* O4 Sn1 V1 (100) in I4$_1$md, film 9.8 angstroms in thickness: r2SCAN density of states N(E) averaged over approximately E$_F$ ± 0.2 eV 0.155 states/eV per atom, spin polarization near E$_F$ 99.98 %, maximum spin magnetic moment on a single atom 1.436 Bohr magnetons
* Al2 B2 Ru3 (100) in Cmmm, film 4.5 angstroms in thickness: PBEsol density of states N(E) averaged over approximately E$_F$ ± 0.2 eV 0.831 states/eV per atom